LAK on r2SCAN geometries run on heavily carbon-doped BP (F-43m, 1.3×10²¹ dopant atoms/cm³ on 3.12% of the phosphorus sites), periodic neutral impurities, r2SCAN lattice of the undoped host, spin-orbit coupling neglected (remark: the same calculation in HSE06 missed its lab check) finished: m*_h,opt = 0.423 m₀, unscreened plasma energy ħω_p = 2.09 eV
r2SCAN run on AlAs:C (F-43m, N_C = 3.4×10²⁰ cm⁻³, 1.56% of As sites), periodic neutral impurities, r2SCAN lattice of the undoped host, spin-orbit coupling neglected (remark: the same calculation in HSE06 missed its lab check) finished: m*_h,opt = 0.548 m₀, unscreened plasma energy ħω_p = 0.926 eV
r2SCAN run on CdTe (F-43m) with Cu on 3.12% of the Cd sites (4.5×10²⁰ cm⁻³), periodic array of neutral dopants, at the undoped r2SCAN+rVV10 lattice, no spin-orbit coupling (remark: the same calculation in HSE06 missed its lab check; the mass is rough, as the band is strongly mixed) finished: m*_h,opt = 0.677 m₀, unscreened plasma energy ħω_p = 0.959 eV
TASK on r2SCAN+rVV10 geometries run on 2H-MoS2 (P63/mmc) with Nb on 3.12% of the Mo sites (5.8×10²⁰ cm⁻³), bulk layered crystal, periodic array of neutral dopants, at the undoped r2SCAN+rVV10 lattice, no spin-orbit coupling (remark: the same calculation in HSE06 missed its lab check) finished: m*_h,opt = 0.825 m₀, unscreened plasma energy ħω_p = 0.981 eV
r2SCAN run on heavily beryllium-doped SiGe (F-43m, 1.5×10²¹ dopant atoms/cm³ on 6.25% of the germanium sites), ordered alloy, periodic dopants in charge state q = 0, undoped lattice parameters from r2SCAN, w/o SOC (remark: the same calculation in HSE06 missed its lab check) finished: m*_h,opt = 0.395 m₀, unscreened plasma energy ħω_p = 3.20 eV
r2SCAN on r2SCAN+rVV10 geometries run on 2H-MoTe2 (P63/mmc) substitutionally doped with antimony to 5.4×10²⁰ cm⁻³ (2.08% of the tellurium sites), layered bulk, periodic dopants (q = 0), undoped r2SCAN+rVV10 cell, w/o SOC (remark: the same calculation in HSE06 missed its lab check; the mass is rough, as the band is strongly mixed; the sampled k-points may miss some valleys) finished: m*_h,opt = 1.17 m₀, unscreened plasma energy ħω_p = 0.797 eV
TASK on r2SCAN geometries run on GaP (F-43m) with C on 3.12% of the P sites (7.7×10²⁰ cm⁻³), periodic array of neutral dopants, at the undoped r2SCAN lattice, no spin-orbit coupling (remark: the same calculation in HSE06 missed its lab check) finished: m*_h,opt = 0.446 m₀, unscreened plasma energy ħω_p = 1.54 eV
r2SCAN run on heavily arsenic-doped ZnSe (F-43m, 1.4×10²¹ dopant atoms/cm³ on 6.25% of the selenium sites), periodic neutral impurities, r2SCAN lattice of the undoped host, spin-orbit coupling neglected (remark: the same calculation in HSE06 missed its lab check; the mass is rough, as the band is strongly mixed) finished: m*_h,opt = 0.697 m₀, unscreened plasma energy ħω_p = 1.65 eV
TASK on r2SCAN geometries run on AlSb (F-43m) with Be on 6.25% of the Al sites (1.1×10²¹ cm⁻³), periodic array of neutral dopants, at the undoped r2SCAN+rVV10 lattice, no spin-orbit coupling (remark: the same calculation in HSE06 missed its lab check) finished: m*_h,opt = 0.431 m₀, unscreened plasma energy ħω_p = 1.85 eV
HSE06 on r2SCAN geometries run on BAs (F-43m) with Be on 1.56% of the B sites (5.7×10²⁰ cm⁻³), periodic array of neutral dopants, at the undoped r2SCAN lattice, no spin-orbit coupling (remark: this method missed its lab check) finished: m*_h,opt = 0.339 m₀, unscreened plasma energy ħω_p = 1.52 eV